First-principles data

We ran HSE06 on wurtzite AlN co-doped with Be (8.33% of cation sites) and Hf (8.33% of cation sites) (zero stress, one Al$_{40}$Be$_{4}$Hf$_{4}$N$_{48}$ special quasirandom structure (SQS)) and found that its static permittivity perpendicular to c (at fixed strain) is 8.68 and its static permittivity along c (at fixed strain) is 14.61.
When a pair made of a fluorine-on-oxygen substitution and a nitrogen-on-oxygen substitution in cubic In$_{2}$O$_{3}$ (charge state 0) is calculated with r²SCAN (remark: such values missed their lab check), the initial-state O 1s binding-energy shift from the perfect crystal (one atom 2.8 Å from the defect's centre, the lower in value of 2 sorts there) is -0.21 eV, the initial-state O 1s binding-energy shift from the perfect crystal (one atom 2.8 Å from the defect's centre, the higher in value of 2 sorts there) is 0.20 eV, the initial-state O 1s binding-energy shift from the perfect crystal (one atom 3.0 Å from the defect's centre) is -0.28 eV, the initial-state O 1s binding-energy shift from the perfect crystal (one atom 3.2 Å from the defect's centre, the 3rd highest in value of 3 sorts there) is -0.20 eV, the initial-state O 1s binding-energy shift from the perfect crystal (one atom 3.2 Å from the defect's centre, the 2nd highest in value of 3 sorts there) is 0.11 eV and the initial-state O 1s binding-energy shift from the perfect crystal (one atom 3.2 Å from the defect's centre, the highest in value of 3 sorts there) is 0.22 eV.